Computed values

Compound, System, Theory, Remark, Result
methylated a-SiO2 (SiOCH model) with 2.8 Si-CH3 and 1.4 OH per nm², "reaction O-H* + Ru(EtCp)(NC4H4) → O-Ru(NC4H4)* + EtCpH (Ru(EtCp)(NC4H4) = (ethylcyclopentadienyl)(pyrrolyl)ruthenium), 1.45 nm² of surface per supercell", r2SCAN+rVV10, this method missed its lab check on barriers; a lower path may exist; one patch of a glass that a learned potential made; the slab may have a lower form, barrier height measured from the adsorbed state 2.38 eV; apparent barrier (transition state vs. separated reactants) 1.32 eV
"Si(111), with one H on each top Si atom", "etch step (*Si)3SiF + HF(g) → (*Si)2SiF2 + *SiH (HF breaking the Si-Si back bond), 1.15 nm² cell", ωB97M-V//r2SCAN+rVV10 with a CCSD(T) cluster correction, r2SCAN+rVV10 missed its lab check on barriers, "barrier height measured from the adsorbed state 2.16 eV; energy of the transition state relative to the isolated reactants 1.90 eV; reverse activation barrier, E_a,rev 2.45 eV"
Si0.5Ge0.5(100)-(2×1) with its dimer atoms each bearing one F, "etch step (*Ge)SiF3 → *GeF + SiF2(g) (SiF2 leaving; once the site has reacted with 2 F2), initial bond lengths at one Si site: Si–F 1.56, 1.59, 1.59 Å, Si–Ge 2.36 Å, cell area 1.22 nm²", RPBE//r2SCAN+rVV10, r2SCAN+rVV10 missed its lab check on barriers; a lower path may exist; one random arrangement of the alloy; other bonds change too; the products lie above the transition state; the saddle covers only part of the step; the saddle may be that of another motion, "forward activation energy 2.37 eV; maximum energy climb along the path through desorption, from any state to a later one 2.37 eV"